Computed values

Within HSE06 ΔSCF, an O atom (bonded to 1 H at 0.97 Å and 2 Al at 1.83 to 1.91 Å; bonded to the added H; 2.6 Å into the amorphous Al2O3 from the interface) at an O vacancy with added 2 H (charge +2; 1.2 Å into the amorphous Al2O3 from the interface) in a stack of a-Al₂O₃ on a-InGaZn₄O₇ (remark: atoms' shifts narrowly missed their lab check; one small model of the interface; includes a wider rearrangement of the stack; includes this model's interface dipole) is found to have an O 1s binding energy shift relative to the average inside the defect-free amorphous InGaZn₄O₇ of 2.50 eV.

Within PBEsol ΔSCF on r2SCAN+rVV10 geometries, an O atom (bonded to H and C, and to Al of the surface) of intact adsorbed EtOH on bare Al(111) (coverage 0.91 per nm²) (remark: not checked against measurements) is found to have a core-level O 1s binding-energy shift (relative to O bonded to H and C in gaseous EtOH, after adding the adsorbate-free surface's work function) of -0.63 eV.

An O atom (of a hydroxyl; neighbours Zn at 1.99 Å (which has 4 O), In at 2.26 Å (6 O), In at 2.47 Å (4 O); H at 0.969 Å; 0.97 Å from the defect) at interstitial H (charge -1; as a hydroxyl; nearest metals Zn at 2.2 Å, In at 2.5 Å, In at 2.6 Å, Ga at 2.7 Å and Zn at 2.7 Å) in amorphous In-Ga-Zn oxide (In:Ga:Zn = 2:2:1) was studied in HSE06 ΔSCF on r2SCAN geometries (remark: a learned potential made the glass; metals trap two of the electrons, and in HSE06 such forms are almost never as stable as charge +1; includes a lasting rearrangement of the glass; without the cell's charged background, about 0.2 eV higher per unit of positive charge), where its O 1s chemical shift in binding energy, referenced to the average of all O sites in the defect-free film equals 1.76 eV.

An O atom (neighbours Ga at 1.86 Å (which has 4 O), Ga at 1.99 Å (4 O), In at 2.05 Å (4 O); 2.4 Å from the defect) at an O vacancy holding two H (charge 0; as two H on metals; the missing O was bonded to 3 In and 1 Ga; nearest metals In at 2.2 Å, In at 2.2 Å, In at 2.2 Å, Ga at 2.3 Å and In at 3.1 Å) in a-InGaZnO (In:Ga:Zn = 4:1:1) was studied in LAK ΔSCF on r2SCAN geometries (remark: not checked against measurements; a learned potential made the glass), where its O 1s chemical shift in binding energy, referenced to the average of all O sites in the defect-free film equals 0.21 eV.

An O atom (of a hydroxyl; neighbours Ga at 2.00 Å (which has 5 O), In at 2.28 Å (5 O); H at 0.982 Å; 0.98 Å from the defect) at interstitial H (charge +1; as a hydroxyl; nearest metals Ga at 2.4 Å, In at 2.6 Å, Ga at 2.8 Å, Ga at 2.9 Å and Zn at 3.0 Å) in amorphous InGaZnO4 was studied in r2SCAN ΔSCF (remark: a learned potential made the glass; includes a lasting rearrangement of the glass; without the cell's charged background, about 0.2 eV higher per unit of positive charge), where its O 1s chemical shift in binding energy, referenced to the average of all O sites in the defect-free film equals 0.90 eV.

Within RPBE ΔSCF on r2SCAN+rVV10 geometries, an O atom (bonded to C; one of 4 alike) of intact adsorbed Mo(CO)6 on bare (010) surface of NiSi (space group Pnma, b < a and b < c) (adsorbed at a surface density of 0.89 × 10¹⁴ per cm²) (remark: not checked against measurements; the thin slab distorts; the surface is metastable, as it has a lower form; at best metastable, as a reacted form is lower; a bond of the surface opens) is found to have an O 1s XPS chemical shift (work function of the adsorbate-free surface added) from O bound to C in gas-phase molybdenum hexacarbonyl of -2.38 eV.

An O atom (bonded to 2 Zn at 1.85 to 1.89 Å and 1 In at 2.01 Å; 2.8 Å from the defect's centre; 0.2 Å into the amorphous InGaZnO4 from the interface) at an O vacancy with added F (charge +1; 2.6 Å into the amorphous InGaZnO4 from the interface) in a stack of amorphous HfO2 on amorphous InGaZnO4 was studied in HSE06 ΔSCF (remark: atoms' shifts narrowly missed their lab check; one small model of the interface; includes a wider rearrangement of the stack), where its O 1s binding energy shift relative to the average inside the defect-free amorphous InGaZnO₄ equals -0.43 eV.

Within r2SCAN ΔSCF on HSE06 geometries, an O atom (bonded to 2 Si at 1.67 to 1.72 Å and 1 In at 2.28 Å; 4.9 Å from the defect's centre; 1.8 Å into the amorphous SiO2 from the interface) at an O vacancy (charge +2; 0.4 Å into the amorphous SiO2 from the interface) in a stack of a-SiO₂ on a-InGaZnO₄ (model 2) (remark: atoms' shifts narrowly missed their lab check; one small model of the interface; includes a wider rearrangement of the stack; includes this model's interface dipole) is found to have an O 1s binding energy shift relative to the average inside the defect-free amorphous InGaZnO₄ of 3.08 eV.

Within PBEsol ΔSCF on r2SCAN+rVV10 geometries, an O atom (bonded to C and Al; accepting an H bond from O) of intact adsorbed AlMe2(OiPr) on (OH + H)/Si(100)-(2×1) (one pair per dimer, all OH on one side of the row) (adsorbed at a surface density of 0.85 × 10¹⁴ per cm²) (remark: not checked against measurements) is found to have an O 1s BE shift (ref. O bound to C and Al in DMAI vapor) of -1.46 eV.

Within HSE06 ΔSCF, an O atom (bonded to 1 Si at 1.53 Å; 0.0 Å from the defect's centre; 7.5 Å into the amorphous SiO2 from the interface) at an O dangling bond (backed by one Si) (charge -1; 7.5 Å into the amorphous SiO2 from the interface) in a stack of Si(001) with an overlayer of SiO₂ (model 4) (remark: atoms' shifts narrowly missed their lab check; one small model of the interface) is found to have an O 1s binding energy shift relative to the average inside the defect-free amorphous SiO₂ of -5.45 eV.

Within r2SCAN ΔSCF on r2SCAN+rVV10 geometries, an O atom (bonded to C, and to Al of the surface) of intact adsorbed acetone on amorphous Al2O3 with 7.2 OH per nm² (coverage 0.90 per nm²) (remark: not checked against measurements; one small patch, and a learned potential made the glass; the surface is metastable, as it has a lower form; less sure, as electrons probably drifted into a level that the hole pulls down) is found to have a core-level O 1s binding-energy shift (relative to O bonded to C in gaseous acetone) of 0.83 eV and a final-state (screening) part of the O 1s shift (relative to O bonded to C in gaseous acetone) of -1.20 eV.

Within HSE06 ΔSCF on r2SCAN geometries, an O atom (neighbours Ga at 1.79 Å (which has 4 O), Ga at 1.89 Å (3 O), Ga at 2.00 Å (5 O); 2.77 Å from the defect) at an O vacancy holding one H (charge +1; as H on metal; the missing O was bonded to 2 In and 2 Ga; nearest metals In at 2.2 Å, Ga at 2.4 Å, Ga at 2.4 Å, In at 2.8 Å and Ga at 3.4 Å) in indium gallium oxide (amorphous, 1 In per 1 Ga) (remark: not checked against measurements; a learned potential made the glass; without the cell's charged background, about 0.2 eV higher per unit of positive charge) is found to have an O 1s chemical shift in binding energy, referenced to the average of all O sites in the defect-free film of 0.49 eV.

An O atom (bonded to 2 Si at 1.69 to 1.70 Å and 1 Hf at 2.32 Å; 6.4 Å from the defect's centre; 0.6 Å into the amorphous SiO2 from the interface) at interstitial H (charge +1; 0.4 Å into the amorphous SiO2 from the interface) in a stack of m-HfO₂(001)/a-SiO₂ heterostructure was studied in HSE06 ΔSCF (remark: atoms' shifts narrowly missed their lab check; one small model of the interface), where its O 1s core-level shift relative to the same atom in the defect-free structure equals 0.21 eV.

Within PBEsol ΔSCF on HSE06 geometries, an O atom (bonded to 1 H at 1.03 Å, 1 C at 1.57 Å and 1 Si at 1.79 Å; bonded to the added H; 0.7 Å into the amorphous SiO2 from the interface at the C face (000-1) of 4H-SiC) at interstitial H (charge +1; 0.8 Å into the amorphous SiO2 from the interface at the C face (000-1) of 4H-SiC) in a stack of nitrided SiO₂ on the (0001) and (000-1) faces of 4H-SiC (remark: atoms' shifts narrowly missed their lab check; one small model of the interface) is found to have an O 1s binding energy shift relative to the average inside the defect-free amorphous SiO₂ of 2.35 eV, an initial-state contribution to the O 1s core-level shift relative to the mean line position inside defect-free amorphous SiO₂ of 3.47 eV and a final-state contribution to the O 1s core-level shift relative to the mean line inside defect-free amorphous SiO₂ of -1.12 eV.

Within r2SCAN ΔSCF on r2SCAN+rVV10 geometries, an O atom (in C4H8O; bonded to C, and to Si of the surface) of reacted butanal (turned into C5H11O (with CH3 from the slab, on Si)) on amorphous SiO2 with 4.1 Si-CH3 per nm² (coverage 0.69 per nm²) (remark: not checked against measurements; one small patch, and a learned potential made the glass; other products may be lower) is found to have a core-level O 1s binding-energy shift (relative to O bonded to C in gaseous butanal) of -1.47 eV, an initial-state part of the O 1s shift (relative to O bonded to C in gaseous butanal) of -0.26 eV and a final-state (screening) part of the O 1s shift (relative to O bonded to C in gaseous butanal) of -1.21 eV.

Within HSE06 ΔSCF on r2SCAN geometries, the complex formed by a hafnium monovacancy and the hydrogen interstitial in monoclinic HfZrO₄ (space group Pc) (polar orthorhombic phase, Hf and Zr in alternate (001) planes, charge -3, atom: O with 2 Zr at 2.04 to 2.16 Å and 1 Hf at 2.07 Å, 2.4 Å from the defect) (remark: such values missed their lab check) is found to have an O 1s core-level shift relative to the same site in the perfect crystal of -1.21 eV and an O 1s binding energy minus its site-averaged value in the defect-free lattice of -0.97 eV.

A magnesium atom occupying a zirconium lattice site in monoclinic ZrO₂ (space group P2₁/c) (charge -2, atom: O with 2 Zr at 2.00 to 2.09 Å and 1 Mg at 2.08 Å, 2.1 Å from the defect) was studied in HSE06 ΔSCF on r2SCAN geometries (remark: such values missed their lab check), where its O 1s core-level shift relative to the same site in the perfect crystal equals -0.87 eV and its O 1s binding energy minus its site-averaged value in the defect-free lattice equals -1.12 eV.

Within HSE06 ΔSCF on r2SCAN geometries, an aluminum atom occupying a germanium lattice site in tetragonal GeO₂ (charge -1, atom: O with 2 Ge at 1.85 to 1.86 Å and 1 Al at 1.88 Å, 1.9 Å from the defect) (remark: such values missed their lab check) is found to have an O 1s binding energy shift with respect to the pristine bulk of -0.73 eV.

An O atom (neighbours Ga at 1.82 Å (which has 4 O), Ga at 1.84 Å (4 O), Ga at 2.04 Å (4 O); 2.53 Å from the defect) at an O vacancy holding two H (charge 0; as two H on metals; the missing O was bonded to 3 Ga; nearest metals Ga at 1.8 Å, Ga at 1.8 Å, Ga at 2.5 Å, Ga at 3.1 Å and Ga at 3.5 Å) in amorphous Ga₂O₃ was studied in HSE06 ΔSCF on r2SCAN geometries (remark: not checked against measurements; a learned potential made the glass), where its O 1s chemical shift in binding energy, referenced to the average of all O sites in the defect-free film equals -0.60 eV.

A hydroxyl's O at interstitial H (charge -1; with two electrons trapped on metals) in a-InGaZnO (In:Ga:Zn = 4:2:3) was studied in HSE06 ΔSCF on r2SCAN geometries (remark: a learned potential made the glass; without the cell's charged background, about 0.2 eV higher per unit of positive charge; most sites may ionize in a larger cell; some sites include a lasting rearrangement of the glass; most sites are probably less stable than at charge +1), where its average O 1s chemical shift from the mean oxygen binding energy in the defect-free film (23 sites) equals 1.08 eV, its lowest of 23 site-resolved oxygen 1s binding-energy shifts, with the oxygen mean in the defect-free film taken as zero equals 0.51 eV, its O 1s BE shift vs. the defect-free film's O mean (highest of 23 sites) equals 1.90 eV, its ΔBE(O 1s) vs. the defect-free film's O mean, avg. of the 3 sites bonded to 1 Ga + 1 Zn equals 1.29 eV, its mean O 1s binding energy of the 4 sites bound to 2 In minus that of all O atoms in the defect-free film equals 0.88 eV and its ΔBE(O 1s) vs. the defect-free film's O mean, avg. of the 5 sites bonded to 2 In + 1 Zn equals 0.98 eV.

Within r2SCAN ΔSCF, an O atom (neighbours Ga at 1.87 Å (which has 4 O), Ga at 1.89 Å (4 O), Zn at 2.10 Å (4 O); 2.52 Å from the defect) at an O vacancy holding one H (charge -1; as H on metal; the missing O was bonded to 2 Ga and 1 Zn; nearest metals Zn at 1.2 Å, Ga at 1.8 Å, Ga at 2.2 Å, Zn at 3.1 Å and Zn at 3.6 Å) in a-InGaZnO (In:Ga:Zn = 1:3:2) (remark: not checked against measurements; a learned potential made the glass; metals trap two of the electrons, and in HSE06 such forms are almost never as stable as charge +1; includes a lasting rearrangement of the glass; without the cell's charged background, about 0.2 eV higher per unit of positive charge) is found to have an O 1s chemical shift in binding energy, referenced to the average of all O sites in the defect-free film of 0.18 eV.

Within HSE06 ΔSCF, an O atom (bonded to 2 Si at 1.61 to 1.64 Å with an angle of 129°; 3.1 Å into the amorphous SiO2 from the Si/SiO2 interface at the channel's lower face) in a stack of HfO₂/nitrided-SiO₂ gate stack on Si(001) (remark: atoms' shifts narrowly missed their lab check; one small model of the interface) is found to have a ΔBE(O 1s) vs. the interior mean of the a-SiO₂ on the channel's top surface of 0.16 eV.

Within PBEsol ΔSCF on r2SCAN geometries, Na on Zn's site next to interstitial H in wurtzite ZnO (space group P63mc) (charge 0, atom: O with 3 Zn at 1.92 Å and 1 Na at 2.18 Å, 2.2 Å from the defect) (remark: such values missed their lab check) is found to have an O 1s binding energy shift with respect to the pristine bulk of -0.68 eV.

An O atom (neighbours Ga at 1.83 Å (which has 4 O), Ga at 1.90 Å (4 O), Zn at 2.08 Å (4 O); 2.48 Å from the defect) at an O vacancy (charge +2; the missing O was bonded to 1 In, 2 Ga and 1 Zn; nearest metals Ga at 2.4 Å, Zn at 2.5 Å, In at 2.5 Å, Ga at 2.8 Å and Ga at 3.6 Å) in a-InGaZnO (In:Ga:Zn = 1:2:1) was studied in LAK ΔSCF on r2SCAN geometries (remark: not checked against measurements; a learned potential made the glass; without the cell's charged background, about 0.2 eV higher per unit of positive charge), where its O 1s chemical shift in binding energy, referenced to the average of all O sites in the defect-free film equals 0.45 eV.